DFT results

1. MnB2O4 (Ama2): r2SCAN+U maximum local magnetic moment 4.18 Bohr magnetons, saturation magnetization 0.00 T, E(lowest non-FM order) − E(FM) -7.1 meV per magnetic atom